First-principles data

Compound & Space group & Case & Functional & Remark & Result \\
\hline
aluminum nitride & No. 186 & ordered alloy with Ga substituting for 1 of 4 Al atoms, wurtzite structure, neutral Al3GaN4 cell of symmetry P3m1, Ga fills whole (0001) planes, in tension along [0001], other stresses relaxed & RPBE & - & σ$_{true}$ (tension, ε = 14.1%) 32.7 GPa; σ$_{true}$ (tension, ε = 14.6%) 32.7 GPa; σ$_{true}$ (tension, ε = 15%) 32.5 GPa; σ$_{true}$ (tension, ε = 15.6%) 32.1 GPa; σ$_{true}$ (tension, ε = 16.2%) 31.5 GPa; σ$_{true}$ (tension, ε = 17.5%) 28.5 GPa \\
Si & Fd-3m & ordered alloy with C on 1 of 32 Si sites, neutral Si31C cell of symmetry I-43m, in tension along [111], other stresses relaxed & r²SCAN & - & σ$_{true}$ (tension, ε = 1%) 2.00 GPa; σ$_{true}$ (tension, ε = 2.5%) 4.90 GPa; σ$_{true}$ (tension, ε = 5%) 9.41 GPa; σ$_{true}$ (tension, ε = 7.5%) 13.4 GPa; σ$_{true}$ (tension, ε = 10%) 16.7 GPa; σ$_{true}$ (tension, ε = 12.5%) 19.2 GPa \\
cubic titanium mononitride & No. 225 & under a constant hydrostatic pressure of 8 GPa, in tension along [111], other stresses relaxed, stress and strain counted from the hydrostatic state & RPBE & - & σ$_{true}$ (tension, ε = 1%) 4.26 GPa; σ$_{true}$ (tension, ε = 2.5%) 10.5 GPa; σ$_{true}$ (tension, ε = 5%) 20.6 GPa; σ$_{true}$ (tension, ε = 7.5%) 30.4 GPa; σ$_{true}$ (tension, ε = 10%) 39.8 GPa; σ$_{true}$ (tension, ε = 12.5%) 48.8 GPa \\
tetragonal molybdenum disilicide & No. 139 & C11b structure, in tension along [110], other stresses relaxed & RPBE & past the first instability in r2SCAN & σ$_{true}$ (tension, ε = 27.5%) 35.6 GPa \\
W & Im-3m & in uniaxial strain normal to (111), lateral lattice held & RPBE & - & σ$_{true}$ (tension, ε = 18%) 42.2 GPa; σ$_{true}$ (tension, ε = 21%) 44.6 GPa; σ$_{true}$ (tension, ε = 24%) 46.4 GPa; σ$_{true}$ (tension, ε = 27%) 47.6 GPa; σ$_{true}$ (tension, ε = 30%) 48.2 GPa; σ$_{true}$ (tension, ε = 33%) 48.1 GPa \\
cubic carbon & No. 227 & in tension along [210], other stresses relaxed & PBEsol & - & σ$_{true}$ (tension, ε = 1%) 10.9 GPa; σ$_{true}$ (tension, ε = 2.5%) 26.4 GPa; σ$_{true}$ (tension, ε = 5%) 49.8 GPa; σ$_{true}$ (tension, ε = 7.5%) 70.1 GPa; σ$_{true}$ (tension, ε = 10%) 87.4 GPa; σ$_{true}$ (tension, ε = 12.5%) 101.5 GPa \\
GaAs & F-43m & under a constant hydrostatic tension of 2 GPa, in tension along [100], other stresses relaxed, stress and strain counted from the hydrostatic state & PBEsol & - & σ$_{true}$ (tension, ε = 15%) 11.6 GPa; σ$_{true}$ (tension, ε = 17.5%) 13.1 GPa; σ$_{true}$ (tension, ε = 20%) 14.3 GPa; σ$_{true}$ (tension, ε = 22.5%) 15.2 GPa; σ$_{true}$ (tension, ε = 25%) 15.9 GPa; σ$_{true}$ (tension, ε = 27.5%) 16.4 GPa \\
cubic molybdenum & No. 229 & under a constant hydrostatic pressure of 4 GPa, in tension along [100], other stresses relaxed, stress and strain counted from the hydrostatic state & PBEsol & - & σ$_{true}$ (tension, ε = 1%) 4.19 GPa; σ$_{true}$ (tension, ε = 2.5%) 10.0 GPa; σ$_{true}$ (tension, ε = 5%) 18.3 GPa; σ$_{true}$ (tension, ε = 7.5%) 24.9 GPa; σ$_{true}$ (tension, ε = 10%) 29.4 GPa; σ$_{true}$ (tension, ε = 11.2%) 30.7 GPa \\
cubic nickel monoaluminide & No. 221 & in tension along [110], other stresses relaxed & r²SCAN & - & σ$_{true}$ (tension, ε = 1%) 2.25 GPa; σ$_{true}$ (tension, ε = 2.5%) 5.63 GPa; σ$_{true}$ (tension, ε = 5%) 10.9 GPa; σ$_{true}$ (tension, ε = 7.5%) 15.7 GPa \\
cubic rhodium metal & No. 225 & under a constant hydrostatic pressure of 4 GPa, in tension along [100], other stresses relaxed, stress and strain counted from the hydrostatic state & r²SCAN & run without spin, though a magnetic state lies lower at the highest stress; past the first instability in r2SCAN & σ$_{true}$ (tension, ε = 27.5%) 39.3 GPa; σ$_{true}$ (tension, ε = 30%) 39.6 GPa; σ$_{true}$ (tension, ε = 32.5%) 39.6 GPa; σ$_{true}$ (tension, ε = 35%) 39.3 GPa; σ$_{true}$ (tension, ε = 37.5%) 38.7 GPa \\